Computed values

hexagonal LiO (space group P63/mmc), P substituting for O, 1 in 16 / WC (remark: doubtful: it includes the strain energy of another functional's geometry) / energy of substitution: 3.37 eV
Al3PAs2 (space group Imm2) / LAK / directional harmonic mean hole mass ⟨1/mh*⟩⁻¹: 0.319 m₀
Ti2SiGeO8 (space group Immm) / GGA-PBEsol / a-axis length: 5.680 angstrom / b-axis length: 6.322 angstrom / c: 6.348 angstrom
χ-Co3W / vdW-DF-cx / density of states within about 0.4 eV of the Fermi energy: 0.855 states/eV per atom / electron spin polarization in an energy window around EF: -3.25 % / largest local magnetic moment (spin contribution): 0.188 Bohr magnetons
NbSeSBr2 (space group P-1) / PBE+D3(BJ) / average volume per atom: 24.7 Å³/atom
InGaLi2O4 (space group C222_1) / AM05 / electron effective mass m*: 0.39 m₀
BaNa2S2 (space group P-3m1), (11-20) surface, 9.1 Å film / GGA-PBE (remark: doubtful: it includes the strain energy of another functional's geometry) / surface energy per unit area: 0.51 J/m²
magnesium ditantalate (space group Pmn2_1), nitrogen incorporated on the oxygen sublattice (site 4 of 4), 1 in 24 / GGA-PBEsol (remark: doubtful) / largest local magnetic moment (spin contribution): 0.540 Bohr magnetons
Ni2Au (space group C2/m) / GGA-PBE / net magnetization: 0.38 Bohr magnetons per atom
NiFe2Co3 (110) (space group Pmm2), 8.1 Å film / GGA-PBEsol / net magnetization: 1.80 Bohr magnetons per atom
lithium orthothiophosphate (100) (space group I-42m), 11.1 Å film / PBEsol0 / ionisation energy: 6.84 eV
SnSiS2Se2, 2D sheet / HSE / calculated E_gap: 0.86 eV
TlCu2Te2 (101) (space group I4/mmm), 3.9 Å film / GGA-PBE / density of states within about 0.2 eV of the Fermi energy: 0.288 states/eV per atom
ZGP (space group P-4m2), neutral vacant germanium site, 32-atom cell, from the pure elements / GGA-PBEsol / defect formation energy: 3.92 eV
ScYSi2O7 (space group C2), neutral oxygen self-interstitial, 33-atom cell / GGA-PBEsol / calculated widest band gap in the vicinity of the Fermi level: 3.329 eV / calculated highest occupied to lowest unoccupied eigenvalue gap: 3.329 eV
cubic titanium monocarbide (001), 12.9 Å film / r²SCAN / surface energy per unit area: 1.79 J/m² [experimental value: TiC (Fm-3m): mean surface energy = 1.19 J/m² (polycrystal)]
NbSSe (space group P6_3mc) / MS2 / density of states within about 0.2 eV of the Fermi energy: 0.880 states/eV per atom
AlGaSc2N4 (space group R3m), neutral vacant nitrogen site (next to 3 Al and 3 Ga), 32-atom cell, from the pure elements / GGA-PBE / defect formation energy: 2.20 eV
Hf2Si2SeS (space group P4mm) / GGA-PBEsol (remark: doubtful) / c: 8.215 angstrom
ReLa2O5 (space group P4/n), neutral lithium interstitial, 32-atom cell, from the pure elements / r²SCAN (remark: doubtful: it includes the strain energy of another functional's geometry) / defect formation energy: -0.21 eV
YNiC2 (space group Amm2) / MACE-MPA-0 (machine-learned potential) / formation energy: -0.40 eV per atom
In3AlGa2S3Se3, Te substituting for Se in a sheet, 1 in 9 / HSE06@PBE / calculated widest band gap in the vicinity of the Fermi level: 2.097 eV / calculated highest occupied to lowest unoccupied eigenvalue gap: 2.097 eV
ordered In0.75Ga0.25Se (space group Pm), 2D sheet, 2 layers / revPBE+D3(BJ) (remark: doubtful) / CBM depth below vacuum: 4.54 eV
Ga2InPAs2 (11-20) (space group P3m1), 4.0 Å film / r²SCAN / ionisation energy: 5.58 eV
In3Ga2AlP6 (space group P3m1) / HSE06@PBE / calculated widest band gap in the vicinity of the Fermi level: 1.561 eV / calculated highest occupied to lowest unoccupied eigenvalue gap: 1.561 eV
NiPtHf2Ge2 (11-20) (space group R3m), 4.2 Å film / GGA-PBE (remark: doubtful: it includes the strain energy of another functional's geometry) / surface energy per unit area: 1.80 J/m²
orthorhombic ZnGeN2 (space group Pna21), (100) surface, 8.3 Å film / revPBE / ionisation energy: 5.43 eV
MoGeSi (110) (space group I4mm), 4.6 Å film / GGA-PBE / surface energy per unit area: 1.82 J/m²
Li2TaNbO6 (space group R3), neutral Ta vacancy, 40-atom cell / GGA-PBE / average nearest-neighbor outward relaxation at the defect site: 0.306 angstrom / greatest distance moved by any host atom: 0.681 angstrom
Ni2AsBi (11-20) (space group P-6m2), 7.6 Å film / GGA-PBEsol / density of states within about 0.2 eV of the Fermi energy: 0.662 states/eV per atom
AlGa5P6 (010) (space group Cm), 17.3 Å film / GGA-PBEsol / surface energy per unit area: 0.88 J/m²
Zn3CdS2Se2 (space group Cm), under +2.4% of biaxial strain in the (11-20) plane (on the ordered crystal's own axes) / HSE / calculated widest band gap in the vicinity of the Fermi level: 2.128 eV / calculated highest occupied to lowest unoccupied eigenvalue gap: 2.128 eV